Simulation summary

WC gives WMoB4 (P-3m1) a DOS within ~0.4 eV of EF of 0.287 states/eV per atom. SCAN predicts that Co3NiFe8 (#221) has a DOS within ~0.4 eV of EF of 0.669 states/eV per atom, an electron spin polarization in an energy window around EF of -57.84 % and a highest spin moment of any atom of 2.941 μB. DFT (PBE) gives Co3NiSi8 (#139) a DOS within ~0.4 eV of EF of 0.262 states/eV per atom. DFT (r2SCAN) gives TaPt2Si3 (#26) a DOS within ~0.4 eV of EF of 0.270 states/eV per atom.